Crystal; Case; Theory; Remark; Result
otherwise clean Ge(001)-2×1; "reaction SnH3* → SnH2* + H* (decomposition of an adsorbed fragment; the group's H moves to a surface Ge atom that is two bonds from its site, and its Sn atom bonds to a surface Ge atom that is two bonds from its site) at the two atoms of one dimer (Ge-SnH3 and Ge-H), 2.56 nm² cell"; r2SCAN+rVV10; a state with two lone dangling bonds may have a lower, spin-polarized form; ZPE contribution to the reaction energy ΔE 0.02 eV
hydroxylated monoclinic HfO2(-111), with 2.3 terminal OH and 2.3 bridging OH per nm²; "reaction O-H* + O-SiH3* → (O)2SiH2* + H2 (later ligand exchange; following O-H* + SiH3(NiPr2) → O-SiH3* + HNiPr2; the grafted Si is bonded to two O of the surface), 1.31 nm² cell"; r2SCAN+rVV10; -; zero-point energy correction to ΔE, products separated -0.23 eV
amorphous ZnSnO3; reaction Zn-O + HCl → Zn-Cl + H-O of one molecule with one Zn-O bond, at one 2.1 Å bond picked as typical, with the attacked Zn bonded to 6 O, and the leaving O to 3 Zn and 1 Sn at angles of 89°, 107° and 148° to the bond; r2SCAN+rVV10; "a learned potential made the glass; other bonds change too; the molecule falls apart with no barrier; the energy may include a settling of the glass"; zero-point contribution to the energy of reaction (referenced to the isolated molecule and pristine glass) 0.18 eV
bare AlN(10-10) surface; "reaction Si2Cl6 → SiCl3* + SiCl3* (dissociative adsorption; SiCl3 = trichlorosilyl), 0.93 nm² supercell"; r2SCAN+rVV10; -; zero-point energy correction to the reaction energy from the separated reactants to the product 0.02 eV
diamond(100)(2×1) with each dimer atom capped by one H; etch step (*C)2(*CH)CH + Cl2(g) → (*C)2CHCl + *CHCl (Cl2 breaking the C-C dimer bond), 1.01 nm² supercell; r2SCAN+rVV10; -; zero-point energy correction to the reaction energy, from separated reactants to product 0.12 eV